LuNbO4 (lutetium niobate) (space group P-4m2, #115) by PBEsol → mh* (harmonic average over directions) 1.450 m_0
CaCNSb (space group R3m, #160), P = 0.5 GPa by PBEsol → lowest zone-center optical phonon frequency (negative if imaginary) 67.44 cm^-1
pyrochlore Lu2Ti2O7 (space group Fd-3m), -2% biaxial strain in the (001) plane by MACE-MPA-0 (machine-learned potential) → total energy per atom referenced to zero strain 11.82 meV/atom, avg. in-plane stress (+ = tension) -8.449 GPa
ordered MnSe0.25Te0.75 (space group P4mm, #99) by PBE+D3(BJ) (remark: not the ground state) → formation enthalpy -0.12 eV atom⁻¹
NaYAsBr (space group R3m, #160), P = 2 GPa by r²SCAN → volume per atom 25.7 Å3/atom
4H-silicon carbide (space group P63mc, #186), uniaxial [0001] strain of +1% by PBEsol → cell length a 3.075 Å, c 10.18 Å, mass density 3.197 g/cm3, nearest-neighbor distance averaged over all atoms 1.887 Å, minimum distance from Si to its nearest neighbors 1.886 Å, first-shell Si bond distance (max.) 1.908 Å [experiment: unstrained SiC (4H, P63mc): a = 3.08 Å (may contain about 1 at% Al, X-ray diffraction), density 3.16 g/cm³]
Mg2BiBr (space group R3m, #160) by LDA → lowest zone-center optical phonon frequency (negative if imaginary) 35.95 cm^-1
FePtPd2Ni4 (space group P4mm, #99) by PET-OMat-S (machine-learned potential) → bulk modulus B0 170 GPa
LiBiV4O12 (space group P-1, #2), P = 10 GPa by PBEsol → volume per atom 10.7 Å3/atom
Zn4OsN4 (space group P-43m, #215) by PBEsol → computed bandgap 0.00 eV
GeSn2Cu3O6 (space group Pmm2, #25), P = 6 GPa by PBE+D3(BJ) → volume per atom 12.4 Å3/atom
TiHf2NbO8 (space group Pmmm, #47), under biaxial strain of -2.4% in the (100) plane by PBEsol → magnetization M 0.04 μB per atom
CsCl-type ScRu, [110] axis strained by +3%, remaining dimensions unchanged by SevenNet-l3i5 (machine-learned potential) → total energy per atom referenced to zero strain 8.430 meV/atom, longitudinal stress in uniaxial tension (+) or compression (−) 5.218 GPa
Rb2BiPb3 (space group R-3m, #166) by SevenNet-l3i5 (machine-learned potential) → bulk modulus B0 25 GPa
nitratine (NaNO3) (space group R-3c), -3% biaxial strain in the (0001) plane by PET-MAD-S 1.6 (machine-learned potential) → total energy per atom referenced to zero strain 5.378 meV/atom, avg. in-plane stress (+ = tension) -2.462 GPa
InGaPAs (space group P3m1), +1% biaxial strain in the (11-20) plane by PET-OMat-S+D3(BJ) (machine-learned potential) → volume per atom 24.6 Å3/atom
ordered Mg0.5Cd0.5S0.5Se0.5 (space group R3m, #160), uniaxial [0001] strain of -2.4% by PBEsol (remark: without LO-TO splitting) → highest-frequency Γ mode without LO–TO splitting 346 cm^-1
CoCd2 (space group Fddd) by PBE → density of states within about 0.4 eV of the Fermi energy 0.631 states/eV per atom, spin polarization near the Fermi level -38.46 %, largest local spin magnetic moment μ_spin 1.206 Bohr magnetons
VNiP (space group F-43m, #216) by PBE → density of states within about 0.2 eV of the Fermi energy 0.878 states/eV per atom, average vF 1.678 10⁵ m/s, spin polarization near the Fermi level 64.16 %, largest local spin magnetic moment μ_spin 1.515 Bohr magnetons
Mg2ScGa3O8 (space group Cm), +0.75% biaxial strain in the (001) plane by PBE (remark: doubtful) → mh* (harmonic average over directions) 1.095 m_0
Sb2SeTe2, atomically thin sheet by PET-OMat-S (machine-learned potential) → lowest zone-center optical phonon frequency (negative if imaginary) 41.68 cm^-1
β-H2CoO2, ε_biax = -1.5% in the (0001) plane, all other strains zero by r2SCAN+rVV10 (remark: doubtful: the average over energy may be far from the value at the Fermi level itself, and can even change the other way) → density of states within about 0.2 eV of the Fermi energy 0.970 states/eV per atom
Cu3MnSb2 (space group P4mm) by MACE-MPA-0 (machine-learned potential) → formation enthalpy 0.05 eV atom⁻¹
SiGe3C4 (space group P-43m), -1% uniaxial strain along [001] by GFN1-xTB (tight binding) → volume per atom 12.0 Å3/atom
CuInSe2 (copper indium diselenide) (space group P-4m2, #115), uniaxial [001] strain of +2% by PBE → lowest zone-center optical phonon frequency (negative if imaginary) 53.20 cm^-1
Sn2Ge3Si3 (space group Cm), +1% uniaxial strain along [100] by PET-MAD-S 1.6 (machine-learned potential) → total energy per atom referenced to zero strain 0.798 meV/atom, longitudinal stress in uniaxial tension (+) or compression (−) 1.060 GPa
CdBe3S2Te2 (space group Cmm2, #35) by r²SCAN (remark: doubtful) → mh* (harmonic average over directions) 0.367 m_0
SiO2 (silica) (space group P6322, #182), under biaxial strain of -1.2% in the (0001) plane by PBEsol → effective mass of electrons 0.56 m_0 [experiment: SiO2 (amorphous): electron mass 0.5 m_e (film, tunnelling effective mass, thermally grown thin oxide, Fowler-Nordheim tunnelling)]
rock-salt ZnS (space group Fm-3m) by MACE-MPA-0 (machine-learned potential) → Voigt–Reuss–Hill shear modulus 46.26 GPa, Young's modulus (Voigt–Reuss–Hill average) 117.3 GPa, elastic stiffness c11 131.4 GPa, elastic stiffness c12 61.01 GPa, elastic stiffness c44 55.52 GPa, Poisson's ratio (Hill) 0.269 [experiment: ZnS (F-43m): Poisson's ratio 0.28 (Cleartran grade); ZnS (cubic, F-43m): shear modulus 31.5 GPa; ZnS (phase not stated): Young's modulus 75 GPa (single crystal)]
MgScGaSnN4 (space group Pm, #6), under biaxial strain of +2.4% in the (100) plane by PW91 → total energy per atom referenced to zero strain 10.81 meV/atom, avg. in-plane stress (+ = tension) 4.887 GPa
ordered PbS0.25Se0.75 (space group Pmm2, #25), starting from the Pm structure by rev-vdW-DF2 → formation enthalpy -0.59 eV atom⁻¹
zinc-blende Si0.5Ge0.5 (space group F-43m, #216), under biaxial strain of +1.2% in the (110) plane by PBE → lowest zone-center optical phonon frequency (negative if imaginary) 388.9 cm^-1